First-principles data

Crystal; Case; Functional; Remark; O–O bond length [Å]; r(O_ads–Si_surf) [Å]; Perpendicular height above the outermost heavy atom of the adsorbate-free substrate [Å]
dried amorphous SiO2, with strained, exposed Si and 1.4 free OH per nm²; O atom (bonded to O, and to Si of the surface) of intact adsorbed O3, coverage 0.69 per nm²; r2SCAN+rVV10; "one small patch, and a learned potential made the glass; the surface is metastable, as it has a lower form"; 1.46; 1.75; 0.1